Computed values

compound & symmetry & system & functional & remark & result \\
\hline
beta-silicon nitride & P6₃/m & Re_Si defect & r2SCAN with HSE06 band edges & such peaks were too low in GaN & emission maximum assuming radiative electron capture by a center of charge +1 2.86 eV \\
CuAu-ordered GaAlAs₂ & P-4m2 & Ba_Ga defect, an ordered alloy & r2SCAN with HSE06 band edges & such peaks were too low in GaN; this method missed its lab check on levels & emission maximum assuming radiative electron capture by a center of charge 0 0.86 eV \\
wurtzite AlN & P63mc & Pd on Al's site & r2SCAN with HSE06 band edges & such peaks were too low in GaN & emission maximum assuming radiative electron capture by a center of charge 0 2.27 eV \\
2H-MoSe2 & P63/mmc & Cl on Se's site & r2SCAN+rVV10 with HSE06 band edges & not converged with the cell's size; such peaks were too low in GaN; this method missed its lab check on levels & emission peak energy for radiative hole capture in charge state 0 0.94 eV \\
molybdenite (molybdenum disulfide) & P6₃/mmc & Nᵢ defect & r2SCAN+rVV10 with HSE06 band edges & a lower state may be missing; such peaks were too low in GaN & emission maximum assuming radiative electron capture by a center of charge 0 0.70 eV \\
InAl₇N₈ & Cm & Moᵢ defect, an ordered alloy & r2SCAN with HSE06 band edges & a lower state may be missing; an unsure finite-size correction; such peaks were too low in GaN & emission maximum assuming radiative electron capture by a center of charge +3 2.07 eV \\
disilicon dinitride oxide & Cmc2₁ & Cr_Si defect & r2SCAN with HSE06 band edges & such peaks were too low in GaN; this method missed its lab check on levels & emission peak energy for radiative hole capture in charge state -1 2.63 eV \\
monoclinic ZrO2 & P21/c & Ba on Zr's site & r2SCAN with HSE06 band edges + a polaron self-interaction correction & such peaks were too low in GaN & emission maximum assuming radiative electron capture by a center of charge -1 2.32 eV \\